compound, symmetry, case, theory, result
CSi3, Cmme, -, PET-MAD-S 1.6 (machine-learned potential), volume per atom 16.5 Å³ per atom
(11-20) trigonal MgHgBeS3 surface, "P3m1, No. 156", thickness t = 5.8 Å, GGA-PBEsol, theoretical energy band gap 2.12 eV
(11-20) trigonal RbCrSe2 surface, "P-3m1, No. 164", thickness t = 5.7 Å, r2SCAN meta-GGA, avg. NN distance rNN 2.678 Å; film thickness measured between the outermost atomic centers 5.053 Å; shortest interatomic distance 2.432 Å
Ga4BAs5, I-4, "Se substituting for As (next to 4 Ga), 1 in 15", r2SCAN meta-GGA, energy of substitution 0.83 eV
SbTe, P-3m1, "P substituting for Sb (site 2 of 3), 1 in 24", r²SCAN+rVV10, unit cell dimension a 4.286 Å; lattice constant c 24.25 Å; average of the 6 shortest interatomic distances from the doping site 3.009 Å; per-atom volume change ΔV/V0 -0.695 %
cubic RuCu3Al8, "Pm-3m, No. 221", "neutral aluminum monovacancy, 24-atom host supercell", r2SCAN meta-GGA, average DOS within approximately ±0.4 eV of the Fermi level 0.401 states/eV per atom
tetragonal YZnNiGe2, "I-4m2, No. 119", "hafnium atom occupying an yttrium lattice site, 1-in-5 replacement", r2SCAN meta-GGA, average DOS within approximately ±0.4 eV of the Fermi level 0.228 states/eV per atom
(110) monoclinic La4Pd2Sn5 surface, "C2/m, No. 12", thickness t = 8.6 Å, HSE06 hybrid DFT, theoretical energy band gap 0.00 eV
cubic Fr2RbGaF6, "Fm-3m, No. 225", "aluminum atom occupying a gallium lattice site, 1-in-4 replacement", HSE06 hybrid DFT, theoretical maximum gap around the Fermi energy 7.758 eV; theoretical energy of the lowest unoccupied state relative to the highest occupied state 7.758 eV
(10-10) hexagonal ZrNi2Sn surface, "P63/mmc, No. 194", thickness t = 11.0 Å, r2SCAN meta-GGA, surface energy 2.23 J m⁻²
hexagonal Ba2LaAg6, "P6/mmm, No. 191", -, r²SCAN+SOC, average DOS within approximately ±0.2 eV of the Fermi level 0.582 states/eV per atom
monoclinic ordered Al0.5Ga1.5Se3, "Cm, No. 8", -, GGA-PBEsol, theoretical energy band gap 1.75 eV